First-principles data

low-density non-crystalline InGaZnO$_{4}$ (mass density 5.24 g/cm³), O atom (bonded to 2 In and 1 Zn; 3.39 Å from the defect) at interstitial H (charge -1; as H on metal; nearest metals In at 1.8 Å, In at 1.9 Å, Zn at 2.8 Å, Zn at 3.0 Å and Zn at 3.3 Å); DFT (r2SCAN) (remark: not checked against measurements; a learned potential made the glass; usually not the lowest form at this charge; includes a lasting rearrangement of the glass; without the cell's charged background, about 0.2 eV higher per unit of positive charge; with the core hole its sign may differ); initial-state O 1s binding-energy shift (relative to its element's mean in the defect-free film) -0.53 eV; initial-state O 1s binding-energy shift (relative to the same atom without the defect) 0.25 eV